{"compound": "the reaction MoF5* + AlH2* → MoF4* + AlH2F* on Mo(110)", "method": "harmonic transition-state theory on r²SCAN+rVV10//rev-vdW-DF2", "remark": "the same calculation in rev-vdW-DF2 missed its lab check on barriers", "log10 of the forward rate constant in s⁻¹ at 200 °C, per site at unit coverages": 7.4, "log10 of the forward rate constant in s⁻¹ at 300 °C, per site at unit coverages": 8.1, "log10 of the forward rate constant in s⁻¹ at 400 °C, per site at unit coverages": 8.6, "lg(k_rev/s⁻¹) at 300 °C, site-normalised, unit coverages": -3.8}
{"compound": "the gas-phase dissociative electron attachment e⁻ + GaH3(NCMe) → GaH3⁻ + MeCN", "system": "NCMe: acetonitrile", "method": "ωB97M-V//ωB97X-D3(BJ)", "remark": "not checked against measurements", "thermochemical threshold at 0 K [eV]": 0.31}
{"compound": "aqueous cleavage of the Si-N bond of Si(OH)3-NH2 (a cluster model of silicon nitride) by NH2OH (by its O)", "system": "3 extra explicit H2O, [etchant] = 1 M, associative pathway", "method": "ωB97M-V/SMD//B3LYP-D4", "remark": "this method missed its lab check; in ωB97M-V/SMD it lies below a neighboring minimum, so is no barrier from that side", "Gibbs free energy of the second transition state (H transfer) relative to the separated reactants at 25 °C [kJ mol⁻¹]": 22.1}
{"compound": "Cl in place of one Si atom in the top plane of the Si-terminated IrSi(011) surface", "system": "axes b < a < c, Cl relaxes off the site", "method": "rev-vdW-DF2", "Δz of Cl from the topmost clean-surface atoms (positive outward) [angstrom]": 0.99, "off-center displacement of Cl [angstrom]": 1.78, "distance from the chlorine atom to its nearest iridium neighbor [angstrom]": 2.39, "net Bader charge of Cl [e]": -0.39, "maximum host-atom displacement Δr_max [angstrom]": 0.32}
{"compound": "skutterudite BaRu4Sb12", "system": "after r2SCAN structural relaxation", "method": "r²SCAN with spin–orbit coupling + Boltzmann transport with a constant mean free path", "remark": "the same calculation in r2SCAN missed its lab check; the mean Hall coefficient's sign depends on the scattering that is assumed", "ordinary Hall coefficient for ωcτ ≪ 1 at 295 K (RH < 0 for electrons) [×10⁻¹⁰ m³/C]": -1.98}
{"compound": "polar orthorhombic (Pca21) Hf0.5Zr0.5O2 with Yb on 18.8% of the cation sites and compensating vacancies on 4.69% of the O sites", "system": "stress-free, Hf13Zr13Yb6O61 SQS supercell, one configuration", "method": "r²SCAN+rVV10", "remark": "the polar phase is strongly distorted", "ECN(Yb)": 6.7, "mean bond length around Yb [angstrom]": 2.272, "ECN(Hf)": 6.5, "mean bond length around Hf [angstrom]": 2.125, "ECN(Zr)": 6.5, "mean bond length around Zr [angstrom]": 2.136}
{"compound": "amorphous InGaZnO4 (cooled at 3 K/ps)", "system": "H on metal at interstitial H (charge -1)", "method": "r²SCAN", "remark": "such values missed their lab check, which had only other elements; a learned potential made the glass; most sites include a lasting rearrangement of the glass; most sites probably have a lower form", "avg. absolute ²H QCC (C_Q, 28 sites) [MHz]": 0.053, "smallest absolute ²H quadrupole coupling constant C_Q among 28 sites [MHz]": 0.027, "maximum magnitude of the ²H quadrupolar coupling constant C_Q over 28 sites [MHz]": 0.079, "1σ dispersion in the magnitude of C_Q (e²qQ/h) for ²H over 28 sites [MHz]": 0.016, "size of the quadrupole coupling C_Q of ²H (mean over the 6 sites where it's bonded to 1 Ga and 1 Zn) [MHz]": 0.064, "size of the quadrupole coupling C_Q of ²H (mean over the 3 sites where it's bonded to 1 In and 1 Ga) [MHz]": 0.057}
{"compound": "Al0.75Sc0.25N:Y (16.7 cat%), layered hexagonal structure with the layers fixed flat", "system": "lattice-matched in plane to wurtzite (0001), biaxially strained by 0%, one SQS supercell (Al28Sc12Y8N48)", "method": "r²SCAN+rVV10", "volume per cation [Å³]": 22.64, "axial ratio c/a": 1.389, "mean biaxial stress (tension positive) [GPa]": -19.5}
{"compound": "ZrB2", "space_group": "P6/mmm", "system": "AlB2-type structure, in shear on (0001) along [1-100], other stresses relaxed", "method": "r²SCAN", "remark": "past the first instability in r2SCAN", "ρv² of the slowest elastic wave under 24.5% shear strain [GPa]": 24.2}
{"compound": "amorphous quaternary In-Ga-Zn-O oxide, In:Ga:Zn = 1:1:2 by atom count", "method": "r²SCAN", "remark": "a learned potential made the glass; this method's gaps are too narrow, to judge by measurements; larger cells give narrower gaps", "computed energy gap including band-tail states [eV]": 1.36}
{"compound": "double sulfur vacancy on neighbouring sites of one atomic plane in unsupported monolayer GaS", "method": "dielectric-dependent range-separated hybrid r²SCAN", "remark": "such values missed their lab check", "double donor level (+/2+) above Ev [eV]": 0.61, "double donor level (+/2+) below Ec [eV]": 3.68, "Fermi-level position of the +2/+1 charge-state transition, with the vacuum level as zero [eV]": -6.73, "donor level (0/+) above Ev [eV]": 1.15, "donor level (0/+) below Ec [eV]": 3.14, "Fermi-level position of the +1/0 charge-state transition, with the vacuum level as zero [eV]": -6.18}
{"compound": "CH2CNCH* + O* -> CHCNCH* + OH* on Ir (111)", "method": "optB88-vdW//rev-vdW-DF2", "remark": "the same calculation in rev-vdW-DF2 missed its lab check", "activation energy relative to the separately adsorbed reactants [eV]": 1.19}
{"compound": "gas-phase dissociation NI⁻ (in loosely held pieces) → N + I⁻", "method": "ωB97M-V//ωB97X-D3(BJ)", "remark": "not checked against measurements", "reaction energy for dissociation at 0 K [eV]": 0.12}
{"compound": "the Σ13 (320)[001] symmetric tilt grain boundary in fluorite CoSi2", "method": "r²SCAN + Landauer transport", "remark": "this method missed its lab check on pure metals' clean boundaries; a lower structure may exist; may depend on the cell's size", "AR_↑ [fΩ m²]": 4.22, "AR_↓ [fΩ m²]": 3.76}
{"compound": "dissociative electron attachment to gas-phase AlI producing Al⁻ and I", "method": "PBE0-D3(BJ)//ωB97X-D3(BJ)", "remark": "not checked against measurements", "thermochemical threshold at 0 K [eV]": 3.16}
{"compound": "diamond (C)", "system": "substitutional Gd impurity", "method": "HSE", "dNN(Gd–C) at q = -1 [angstrom]": 1.97, "displacement of Gd from the lattice site in charge state -1 [angstrom]": 0.09}
{"compound": "OH-terminated amorphous Al2O3 (7.2 OH nm⁻²)", "system": "reaction Mo(CO)6 → Mo(CO)5* + CO at a full inhibitor layer of butyl(dimethylamino)dimethylsilane (bound by SiMe2(nBu)(NMe2) + H* → SiC6H15* + C2H7N; 2.7 per nm²), less one molecule per cell,, lateral cell area: 1.11 nm²", "method": "ωB97M-V//r²SCAN+rVV10", "remark": "not checked against measurements; one patch of a glass that a learned potential made; the reference layer relaxed to a lower form; the slab has a lower form", "saddle-point energy relative to the isolated reactants [eV]": 1.08, "ΔE‡ (from the adsorbed state) [eV]": 1.59, "ΔEr for forming the adsorbed products from the non-interacting reactants [eV]": 0.00, "energy of the separated products relative to the separated reactants [eV]": 0.17}
{"compound": "SiMe3(NMe2) adsorbed on amorphous SiO2 with 4.1 F per nm²", "system": "molecular adsorption, coverage 0.69 nm⁻²", "method": "r²SCAN+rVV10", "remark": "not checked against measurements; one small patch, and a learned potential made the glass; the surface is metastable, as it has a lower form", "ΔE_ads (negative means binding) [eV]": -0.66}
{"compound": "aqueous cleavage of the B-O bond of B(OH)2-OSi(OH)3 (a cluster model of borosilicate glass) by two HF", "system": "microsolvated by 3 additional H2O, c(preassociated etchant) = 1 mol/L, associative path", "method": "ωB97M-V/C-PCM//B3LYP-D4", "remark": "this method missed its lab check", "Gibbs free energy of the product complex relative to the separated reactants at 25 °C [kJ mol⁻¹]": 2.0}
{"compound": "Ru(0001) with one hcp-bound O atom per four top-layer Ru atoms (2×2 periodicity)", "system": "C atom (in C7H5O2Ru; bonded to H, 2 C and Ru; one of 5 alike) of reacted RuCpEt(CO)2 (split into C7H5O2Ru (on Ru) and C2H5 (on Ru)), coverage = 0.99/nm2", "method": "PBEsol ΔSCF on r²SCAN+rVV10 geometries", "remark": "its lab check passed, but had no case like this; other products may be lower", "binding energy of the C 1s photoemission line (zero at the Fermi level, calibrated using one measured line) [eV]": 284.77}
{"compound": "amorphous phase of In-Ga-Zn-O with 1:1:4 cation stoichiometry", "system": "metal with a share of the trapped electrons at interstitial H (charge -1; with two electrons trapped on metals)", "method": "HSE06 ΔSCF on r²SCAN geometries", "remark": "not checked against measurements; a learned potential made the glass; without the cell's charged background, about 0.2 eV higher per unit of positive charge; some sites may ionize in a larger cell; some sites aren't minima in HSE06; some sites include a lasting rearrangement of the glass; most sites are probably less stable than at charge +1", "ΔEB(In 3d) relative to the In average in the defect-free film (mean of 16 sites where the atom is In) [eV]": -0.56, "min. ΔBE(In 3d) (16 In sites, vs. mean In BE of the defect-free film) [eV]": -0.96, "maximum ΔEB(In 3d) over 16 In-occupied sites, referenced to the mean for In in the defect-free film [eV]": -0.17, "ΔEB(In 3d) relative to the In average in the defect-free film (mean of the 8 sites coordinated to 3 O) [eV]": -0.51, "ΔEB(In 3d) relative to the In average in the defect-free film (mean of the 7 sites coordinated to 4 O) [eV]": -0.60}
{"compound": "charge-compensated Ga-doped tetragonal HfO2 (P42/nmc) with Ga on 18.8% of cation sites and vacancies on 4.69% of O sites", "system": "stress-free, Hf26Ga6O61 SQS supercell, one configuration", "method": "r²SCAN", "remark": "the same calculation in r2SCAN+rVV10 missed its lab check; the tetragonal cell is distorted, and is tetragonal only on average", "⟨ε^S⟩, static relative permittivity": 23.4, "smallest eigenvalue of the static εr tensor at zero strain change": 18.7, "intermediate principal value of the clamped static dielectric tensor": 24.2, "ε_max^S (static, largest principal value)": 27.2}
{"compound": "gas-phase ligand exchange Ti(N(CH3)2)2Cl2 + AlH3 → TiH(N(CH3)2)Cl2 + AlH2(N(CH3)2)", "method": "ωB97X-D3(BJ)", "r(Ti–N) of the reacting bond in the first reactant [angstrom]": 1.84, "Mayer bond order (MBO) of the reactive Ti–N bond in the first reactant": 1.15, "Hirshfeld stockholder charge of the first reactant's titanium atom [e]": 0.45, "Al–H bond length (reacting bond, second reactant) [angstrom]": 1.59, "Mayer bond order of the second reactant's reacting aluminum–hydrogen bond": 0.95, "aluminum partial charge in reactant 2 (Hirshfeld scheme) [e]": 0.49}
{"compound": "amorphous phase of In-Ga-Zn-O with 1:3:6 cation stoichiometry", "system": "Ga atom (neighbours O at 1.85, 1.85 and 1.88 Å; nearest metal Zn at 2.79 Å; 1.74 Å from the defect) with the most spin in its sphere at an O vacancy (charge +1; the missing O was bonded to 1 Ga and 2 Zn; nearest metals Zn at 1.7 Å, Ga at 1.7 Å, Zn at 2.3 Å, Zn at 2.6 Å and Ga at 3.3 Å)", "method": "LAK on r²SCAN geometries", "remark": "a learned potential made the glass; this form is never the stable one in HSE06", "spin-up minus spin-down s-electron count in the atomic PAW sphere [electrons]": 0.080, "p component of the local spin magnetization in the PAW sphere [electrons]": 0.102, "local d spin magnetization in the PAW sphere [electrons]": 0.006}